Calculated properties

Within HSE06, Cu_Hf in HZO (space group P1̄) (an ordered alloy, with the pure elements as reservoirs) (remark: a hybrid suits this metal reservoir poorly; not checked against measurements) is found to have a formation energy with the Fermi level at midgap of 9.49 eV, a most stable charge state with the Fermi level at midgap of -2 e, an energy of formation for net charge +3 with the electron chemical potential at the VBM of 9.76 eV, an energy of formation for net charge +1 with the electron chemical potential at the VBM of 10.82 eV, an energy of formation for net charge -1 with the electron chemical potential at the VBM of 13.53 eV and an energy of formation for net charge -2 with the electron chemical potential at the VBM of 14.94 eV. B on N's site in α-Si3N4 (space group P31c) (on the 2a site with 3 Si neighbours at a mean 1.73 Å, with the pure elements as reservoirs) was studied in r2SCAN with HSE06 band edges (remark: not checked against measurements), where its formation energy with the Fermi level at midgap equals 4.10 eV and its most stable charge state with the Fermi level at midgap equals 0.00 e. Within r2SCAN with HSE06 band edges, Hᵢ in tetragonal lead titanate (with the pure elements as reservoirs) (remark: a lower state may be missing; not checked against measurements) is found to have a formation energy with the Fermi level at midgap of 0.25 eV and a most stable charge state with the Fermi level at midgap of 1 e. Within rev-vdW-DF2 with HSE06 band edges, Nb_In in Al₇InN₈ (space group Cm) (an ordered alloy, with the pure elements as reservoirs) (remark: not checked against measurements) is found to have a formation energy with the Fermi level at midgap of -1.54 eV and a most stable charge state with the Fermi level at midgap of 2 e. Within HSE06, P_O in cubic scandium oxide (with the pure elements as reservoirs) (remark: not checked against measurements) is found to have a formation energy with the Fermi level at midgap of 7.25 eV, a most stable charge state with the Fermi level at midgap of 1 e, an energy of formation for net charge +3 with the electron chemical potential at the VBM of -1.08 eV, an energy of formation for net charge +1 with the electron chemical potential at the VBM of 4.39 eV and an energy of formation for net charge -1 with the electron chemical potential at the VBM of 11.64 eV. Ni_Ga in alpha-gallium oxide (with the pure elements as reservoirs) was studied in HSE06 (remark: a hybrid suits this metal reservoir poorly; not checked against measurements), where its formation energy with the Fermi level at midgap equals 2.14 eV, its most stable charge state with the Fermi level at midgap equals -1 e, its energy of formation for net charge +3 with the electron chemical potential at the VBM equals 1.17 eV, its energy of formation for net charge +2 with the electron chemical potential at the VBM equals 1.18 eV, its energy of formation for net charge +1 with the electron chemical potential at the VBM equals 1.31 eV and its energy of formation for net charge 0 with the electron chemical potential at the VBM equals 2.69 eV. Hf_Si in 4H-silicon carbide (space group P6₃mc) (on the 2a site with 4 C neighbours at a mean 1.88 Å, with the pure elements as reservoirs) was studied in rev-vdW-DF2 with HSE06 band edges (remark: not checked against measurements), where its formation energy with the Fermi level at midgap equals 1.83 eV and its most stable charge state with the Fermi level at midgap equals 0.00 e. Li_Mg in rutile magnesium fluoride (space group P4₂/mnm) (with the pure elements as reservoirs) was studied in rev-vdW-DF2 with HSE06 band edges (remark: not checked against measurements), where its formation energy with the Fermi level at midgap equals 2.98 eV and its most stable charge state with the Fermi level at midgap equals -1 e.